With rev-vdW-DF2, we obtain for the reaction SiHBr2* → SiHBr* + Br* on Mo/Si-terminated tetragonal MoSi2(110) (remark: this method missed its lab check; the saddle has no imaginary mode on a rigid slab; the saddle is mainly another motion than the bond's breaking) an intrinsic activation energy of the surface step, from the adsorbed reactant of 0.27 eV.

Calculations on a Ga atom (neighbours O at 1.90, 1.92, 1.94 and 2.05 Å; H at 1.60 Å; nearest metal Ga at 2.80 Å; 1.6 Å from the defect) at two interstitial H from a split H2 (charge 0; as one H on metal and a hydroxyl; the metals nearest to either H are Ga at 1.6 Å, Ga at 2.4 Å, Ga at 2.5 Å, Zn at 2.8 Å and Ga at 3.0 Å) in non-crystalline Ga-Zn oxide of metal composition Ga:Zn = 5:1 with r2SCAN (remark: not checked against measurements; a learned potential made the glass; with the core hole its sign may differ) yield an initial-state Ga 1s core-level shift (CLS) from the mean Ga binding energy in the defect-free film of -0.39 eV and a change in the atom's initial-state Ga 1s binding energy on introducing the defect of -0.66 eV.

With DD-PBE0 on HSE06 geometries, we obtain for Al on Si's site next to Al on Si's site in 4H-SiC (P63mc) (4H polytype, charge -1, spin 1/2, on the hexagonal site of Si and the hexagonal site of Si, about Cs symmetry, nucleus: Al with 4 C at 1.96 to 2.01 Å, part of the defect, 2.0 Å from the atom with the most spin, mean of 2 alike) (remark: the isotropic part lacks core polarization) a ²⁷Al Fermi contact coupling A$_{iso}$ of -27.0 MHz and an axial part b of the aluminum-27 hyperfine interaction (A∥ = A$_{iso}$ + 2b) of 8.39 MHz.

With HSE06 ΔSCF on r2SCAN+rVV10 geometries, we obtain for a C atom (bonded to 2 H, N and C; 2.9 Å above the adsorbate-free surface's top heavy atom; one of 4 alike) of intact adsorbed Ta(NtBu)(NEt2)3 on clean α-Al$_{2}$O$_{3}$(0001) (surface coverage 0.73 nm⁻²) (remark: not checked against measurements; partly dissociated, with a bond stretched by over 18%) a core-level C 1s binding-energy shift (relative to C bonded to 2 H, N and C in gaseous Ta(NtBu)(NEt2)3, a mean over 6 such atoms) of -0.51 eV.

Calculations on an O atom (bonded to 3 Zn; 3.50 Å from the defect) at an O vacancy with one H 2.9 Å away (charge -1; as H on metal; the missing O was bonded to 4 Zn; the metals nearest to the vacant site are Zn at 1.1 Å, Zn at 1.6 Å, Zn at 2.2 Å, Zn at 3.2 Å and Zn at 3.3 Å) in a-In–Ga–Zn–O with cation ratio In:Ga:Zn = 1:1:4 with r2SCAN (remark: such values missed their lab check; a learned potential made the glass; metals trap two of the electrons, and in HSE06 such forms are almost never as stable as charge +1; includes a lasting rearrangement of the glass) yield an oxygen-17 quadrupolar coupling C_Q of 4.22 MHz and a η$_{Q}$ of 0.38.

Calculations on an O atom (bonded to 2 Ga and 1 Zn; 3.10 Å from the defect) (the higher in coupling of 2 such) at an O vacancy (charge 0; the missing O was bonded to 1 Ga and 3 Zn; nearest metals Zn at 1.4 Å, Zn at 1.8 Å, Zn at 2.1 Å, Ga at 2.2 Å and Ga at 3.5 Å) in non-crystalline Ga-Zn oxide of metal composition Ga:Zn = 1:1 with r2SCAN (remark: such values missed their lab check; a learned potential made the glass) yield an oxygen-17 quadrupolar coupling C_Q of 5.39 MHz and a η$_{Q}$ of 0.15.

Calculations on an O atom (bonded to 2 Ga and 1 Zn; 2.99 Å from the defect) at interstitial H (charge -1; as H on metal; nearest metals Ga at 1.5 Å, Zn at 2.4 Å, Ga at 2.5 Å, Ga at 2.9 Å and Ga at 3.3 Å) in amorphous Ga-Zn oxide (Ga:Zn = 2:1) with r2SCAN (remark: such values missed their lab check; a learned potential made the glass; usually not the lowest form at this charge) yield an oxygen-17 quadrupolar coupling C_Q of 5.22 MHz and a η$_{Q}$ of 0.31.

With PBEsol, we obtain for the band of the O-H stretch of weakly hydrogen-bonded OH bonded to Si (the higher in wavenumber of 2 such; 2 modes per cell) at the reacting site before the step O-H* + Si(nPr)Cl3 → O-SiCl3* + C3H8 on α-cristobalite SiO$_{2}$(101) surface with 4.9 single silanol groups per nm² (lateral cell size 1.6 nm²) (remark: not checked against measurements; rough, from few k-points) an infrared band strength per cell, summed over the two in-plane axes of 790 km/mol.